{"compound": "rubidium potassium tin bromide RbKSn2Br6", "space_group": "R3, rhombohedral", "method": "r2SCAN+rVV10 shifted to the HSE06 gap", "refractive index at 589 nm (across c)": 2.27, "refractive index at 589 nm (along c)": 2.17}
{"compound": "La4O4SeS2", "space_group": "Amm2, orthorhombic", "method": "r2SCAN shifted to the HSE06 gap", "refractive index at 589 nm (along a)": 2.80, "refractive index at 589 nm (along b)": 2.30, "refractive index at 589 nm (along c)": 2.23}
{"compound": "erbium chromium sulfide Er2CrS4", "space_group": "Pca21, orthorhombic", "method": "r2SCAN shifted to the HSE06 gap", "refractive index at 589 nm (along a)": 3.44, "refractive index at 589 nm (along b)": 1.95, "refractive index at 589 nm (along c)": 2.71}
{"compound": "Na3Y(CO3)3", "space_group": "Ama2", "method": "r2SCAN shifted to the HSE06 gap", "refractive index at 589 nm (along a)": 1.61, "refractive index at 589 nm (along b)": 1.64, "refractive index at 589 nm (along c)": 1.57}
{"compound": "C10H10CdCl4N2", "space_group": "C2/c, monoclinic", "method": "r2SCAN+rVV10 shifted to the HSE06 gap", "refractive index at 589 nm (at 22° from c)": 1.72, "refractive index at 589 nm (along b)": 2.00, "refractive index at 589 nm (at 46° from a)": 2.08}
{"compound": "strontium chromium phosphide Sr3CrP3", "space_group": "Cmce, orthorhombic", "method": "r2SCAN+rVV10 shifted to the HSE06 gap", "refractive index at 589 nm (along a)": 2.22, "refractive index at 589 nm (along b)": 2.92, "refractive index at 589 nm (along c)": 2.90}
{"compound": "Cs3Sr2I2Cl5", "space_group": "I4/mmm", "method": "r2SCAN+rVV10 shifted to the HSE06 gap", "refractive index at 589 nm (across c)": 1.71, "refractive index at 589 nm (along c)": 1.73}
{"compound": "sodium samarium actinium telluride Na2SmAcTe4", "space_group": "P2/m, monoclinic", "method": "r2SCAN+rVV10 shifted to the HSE06 gap", "refractive index at 589 nm (perpendicular to the bc plane)": 2.73, "refractive index at 589 nm (along c)": 2.95, "refractive index at 589 nm (along b)": 2.95}
{"compound": "CmTaO4", "space_group": "P2/c", "method": "r2SCAN shifted to the HSE06 gap", "refractive index at 589 nm (at 13° from c)": 2.06, "refractive index at 589 nm (along b)": 2.09, "refractive index at 589 nm (at 20° from a)": 2.19}
{"compound": "niobium vanadium oxide NbVO4", "space_group": "P2/c, monoclinic", "method": "r2SCAN+U shifted to the HSE06 gap", "refractive index at 589 nm (along b)": 2.34, "refractive index at 589 nm (at 20° from c)": 2.40, "refractive index at 589 nm (at 22° from a)": 2.50}
{"compound": "Rb2K3NpO6", "space_group": "C2/m", "method": "r2SCAN shifted to the HSE06 gap + spin-orbit coupling", "refractive index at 589 nm (at 18° from a)": 1.81, "refractive index at 589 nm (along b)": 1.82, "refractive index at 589 nm (at 40° from c)": 1.83}
{"compound": "rubidium indium plutonium iodide RbIn2PuI6", "space_group": "R3, rhombohedral", "method": "r2SCAN+rVV10 shifted to the HSE06 gap", "refractive index at 589 nm (across c)": 2.31, "refractive index at 589 nm (along c)": 2.16}
{"compound": "K2TeBr4", "space_group": "I4/mmm, tetragonal", "method": "r2SCAN+rVV10 shifted to the HSE06 gap", "refractive index at 589 nm (across c)": 2.30, "refractive index at 589 nm (along c)": 1.71}
{"compound": "Cs2AgPu3O12", "space_group": "R-3m", "method": "r2SCAN shifted to the HSE06 gap", "refractive index at 589 nm (across c)": 2.73, "refractive index at 589 nm (along c)": 2.50}
{"compound": "cobalt chromium sulfide Co2CrS4", "space_group": "Imma, orthorhombic", "method": "r2SCAN shifted to the HSE06 gap", "refractive index at 589 nm (along a)": 4.89, "refractive index at 589 nm (along b)": 5.43, "refractive index at 589 nm (along c)": 4.33}
{"compound": "manganese orthostannate (Mn2SnO4)", "space_group": "Imma, orthorhombic", "method": "r2SCAN+U shifted to the HSE06 gap", "refractive index at 589 nm (along a)": 1.99, "refractive index at 589 nm (along b)": 2.03, "refractive index at 589 nm (along c)": 2.02}
{"compound": "KSn2(AsO4)3", "space_group": "R-3c, rhombohedral", "method": "r2SCAN shifted to the HSE06 gap", "refractive index at 589 nm (across c)": 1.69, "refractive index at 589 nm (along c)": 1.71}
{"compound": "AgP10", "space_group": "P-1", "method": "r2SCAN+rVV10 shifted to the HSE06 gap", "refractive index at 589 nm (at 13° from a)": 3.06, "refractive index at 589 nm (at 30° from b)": 3.54, "refractive index at 589 nm (at 46° from c)": 3.91}
{"compound": "potassium bismuth gold chloride K2BiAuCl6", "space_group": "P1, triclinic", "method": "r2SCAN+rVV10 shifted to the HSE06 gap", "refractive index at 589 nm (at 13° from c)": 1.86, "refractive index at 589 nm (at 62° from a)": 1.89, "refractive index at 589 nm (at 30° from b)": 1.97}
{"compound": "cesium erbium sulfide CsErS2", "space_group": "R-3m, rhombohedral", "method": "r2SCAN+rVV10 shifted to the HSE06 gap", "refractive index at 589 nm (across c)": 2.29, "refractive index at 589 nm (along c)": 2.23}
{"compound": "RbPuGeS3", "space_group": "P21/m, monoclinic", "method": "r2SCAN+rVV10 shifted to the HSE06 gap", "refractive index at 589 nm (at 26° from c)": 2.30, "refractive index at 589 nm (at 43° from a)": 2.58, "refractive index at 589 nm (along b)": 3.13}
{"compound": "Gd2Si2O7", "space_group": "P21/c", "method": "r2SCAN shifted to the HSE06 gap", "refractive index at 589 nm (along b)": 1.80, "refractive index at 589 nm (at 34° from a)": 1.81, "refractive index at 589 nm (at 52° from c)": 1.82}
{"compound": "cesium beryllium uranium sulfide CsBeUS4", "space_group": "P21/m, monoclinic", "method": "r2SCAN+rVV10 shifted to the HSE06 gap", "refractive index at 589 nm (at 7° from c)": 2.66, "refractive index at 589 nm (at 25° from a)": 2.98, "refractive index at 589 nm (at 22° from b)": 3.13}
{"compound": "silver plutonium chloride Ag3PuCl6", "space_group": "R-3, rhombohedral", "method": "r2SCAN+rVV10 shifted to the HSE06 gap", "refractive index at 589 nm (across c)": 1.87, "refractive index at 589 nm (along c)": 1.90}
{"compound": "calcium zinc manganese fluoride CaZnMnF6", "space_group": "P-31c, trigonal", "method": "r2SCAN+U shifted to the HSE06 gap", "refractive index at 589 nm (across c)": 1.51, "refractive index at 589 nm (along c)": 1.48}
{"compound": "Tl2FeBr2F2", "space_group": "C2/m", "method": "r2SCAN+U+rVV10 shifted to the HSE06 gap", "refractive index at 589 nm (nearly perpendicular to the ab plane)": 2.11, "refractive index at 589 nm (along b)": 2.13, "refractive index at 589 nm (at 10° from a)": 2.19}
{"compound": "Tl(NH3)2F", "space_group": "C2/c, monoclinic", "method": "r2SCAN+rVV10 shifted to the HSE06 gap", "refractive index at 589 nm (at 40° from c)": 1.75, "refractive index at 589 nm (at 29° from a)": 1.82, "refractive index at 589 nm (along b)": 1.85}
{"compound": "C14H15ClO2", "space_group": "P21, monoclinic", "method": "r2SCAN+rVV10 shifted to the HSE06 gap", "refractive index at 589 nm (along b)": 1.63, "refractive index at 589 nm (at 16° from a)": 1.73, "refractive index at 589 nm (at 22° from c)": 1.84}
{"compound": "CsMn2F6", "space_group": "Imma", "method": "r2SCAN+U shifted to the HSE06 gap", "refractive index at 589 nm (along a)": 1.76, "refractive index at 589 nm (along b)": 1.30, "refractive index at 589 nm (along c)": 1.73}
{"compound": "strontium terbium iron oxide SrTb2Fe2O7", "space_group": "P42/mnm, tetragonal", "method": "r2SCAN+U shifted to the HSE06 gap", "refractive index at 589 nm (across c)": 2.17, "refractive index at 589 nm (along c)": 2.16}
{"compound": "barium strontium iron oxide BaSrFe4O8", "space_group": "Imm2, orthorhombic", "method": "r2SCAN+U shifted to the HSE06 gap", "refractive index at 589 nm (along a)": 2.00, "refractive index at 589 nm (along b)": 2.02, "refractive index at 589 nm (along c)": 2.00}
{"compound": "CsScP2SeS6", "space_group": "C2", "method": "r2SCAN+rVV10 shifted to the HSE06 gap", "refractive index at 589 nm (perpendicular to the ab plane)": 2.22, "refractive index at 589 nm (along b)": 2.35, "refractive index at 589 nm (along a)": 2.41}